{"formula": "MnGa2Se4", "sg": "I-42m", "case": "at 300 K", "xc": "DFT-r2SCAN", "lattice thermal conductivity within one 100 nm grain (a) [W/(m K)]": 5.8, "lattice thermal conductivity within one 100 nm grain (b) [W/(m K)]": 5.8, "lattice thermal conductivity within one 100 nm grain (c) [W/(m K)]": 2.4}